First-principles data

gaseous BiBr2, name: bismuth dibromide by binary-encounter-Bethe (BEB) theory on G0W0 levels//ωB97X-D3(BJ) (remark: this method missed its lab check) -> peak value of the total electron ionisation cross-section Q_ion 14.1 Å²